Calculated properties

The (11-20) facet of Pb4C3Ge (P3m1, trigonal) (3.9 Å thick film) was studied in DFT (PBE), where its valence band maximum below the vacuum level equals 4.70 eV.
Within DFT (PBEsol), the (100) facet of V3B4 (Immm, orthorhombic) (7.4 Å thick film) is found to have a mean nearest-neighbour (NN) spacing of 1.929 angstrom, a height difference between the highest and lowest nuclei in the film of 5.931 angstrom and a minimum atomic pair distance r_min of 1.709 angstrom.
Experimentally, Sb2S3 (Pnma) has a formation enthalpy of -141.8 kJ/mol (298 K). Sb2S3 (diantimony trisulfide) (C2/m, monoclinic) was studied in PBE+D3(BJ), where its formation enthalpy equals -0.34 eV/atom.
In2AlAs3 (Pm) was studied in HSE06@PBE, where its calculated band gap equals 0.97 eV.
A hafnium dopant on a tungsten site (HfW) in Ta2W2CN3 (Cmm2, orthorhombic) (substituted fraction x = 1/8) was studied in r2SCAN meta-GGA, where its density of states N(E) averaged over approximately EF ± 0.4 eV equals 0.125 states/eV per atom.
The (100) facet of TiCoNiSi2 (I-4m2, tetragonal) (3.6 Å thick film) was studied in DFT-LDA (remark: doubtful: it includes the strain energy of another functional's geometry), where its E_surf equals 2.46 J m-2.
Ti4Al2CN (P-3m1, trigonal) was studied in r2SCAN meta-GGA (remark: doubtful: it includes the strain energy of another functional's geometry), where its formation enthalpy equals -1.06 eV/atom.
A neutral missing gallium atom (VGa) (site 2 of 4) in Ga2AlAs3 (P1, triclinic) (24-atom cell, μi = μi(pure element)) was studied in SevenNet-0 (machine-learned potential), where its E_f equals 2.17 eV.
Within DFT (PBEsol), a neutral missing nitrogen atom (VN) (site 1 of 2) in Hf2NbN3 (Immm, orthorhombic) (30-atom cell, μi = μi(pure element)) is found to have an E_f of 3.09 eV.
Within DFT (PBE), TiPtSi2 (Pmc2_1, orthorhombic) is found to have a V/N of 15.0 Å3/atom.
The (10-10) surface of WTeO6 (R-3) (4.4 Å film) was studied in r2SCAN meta-GGA (remark: doubtful: it includes the strain energy of another functional's geometry), where its E_surf equals 0.75 J m-2.
Within DFT-LDA, a (110) slab of InTe (indium(II) telluride) (roughly 13 Å in thickness, outermost In sites occupied by Pb) is found to have a calculated band gap of 0.00 eV.